[r²SCAN] Si3GeSn2 in Imm2, +1% biaxial strain in the (001) plane: maximum first-shell bond length around tin = 2.754 Å, relative change in the (001) interplanar spacing = -0.781 %
[PET-OMat-S (machine-learned potential)] InAlN2 in Pmc21, +1.6% biaxial strain in the (001) plane: lowest zone-centre optic mode frequency (negative when imaginary) = 94.96 cm⁻¹
[revTPSS] RbLaCuO3 in Imm2, at 2 GPa: electronic DOS in a window of about ±0.2 eV centered on the Fermi energy = 0.148 states/eV per atom
[MACE-MPA-0 (machine-learned potential)] GeTi5C5Sn in Cm (remark: without LO-TO splitting): highest-frequency Γ mode without LO–TO splitting = 687 cm⁻¹